Calculated properties

With HSE06, we obtain for a Si dangling bond (backed by three Si, a centre of the Pb family) near the interface of SiO2 on Si0.75Ge0.25(110) pseudomorphic to Si (0.9 Å into the Si0.75Ge0.25 from interface 1, total charge 0, reaction: Si• + H2S → Si-SH + H) (remark: one path at one site in one model; the bonds that change differ from those named; the released atom ends up bonded, not free; not checked against measurements) a relative energy of the transition state (zero: separated neutral dangling bond and H2S gas molecule) of 1.20 eV.